DFT results

With r2SCAN, we obtain for V as a dilute alloying solute in Zr4GaC3 (space group P63/mmc, No. 194) a heat of solution of V of -0.10 eV, a heat of solution of V at saturation of 0.53 eV and a change of volume by one atom of V of -9.0 Å³.
With PBEsol, we obtain for a dilute V solute in TaNb2W2 (space group Cmcm) a heat of solution of V of 0.10 eV, a heat of solution of V at saturation of 0.28 eV and a change of volume by one atom of V of -1.9 Å³.
Calculations on V as a dilute alloying solute in Al2Ti5N3 (space group R-3m, No. 166) with r2SCAN yield a heat of solution of V of -0.16 eV, a heat of solution of V at saturation of 0.17 eV and a change of volume by one atom of V of -3.0 Å³.
Calculations on a dilute V solute in NbGa3 (space group I4/mmm) with r2SCAN yield a heat of solution of V of -0.68 eV, a heat of solution of V at saturation of 0.38 eV, a change of volume by one atom of V of -4.6 Å³ and a binding energy of V with a vacancy of -0.02 eV.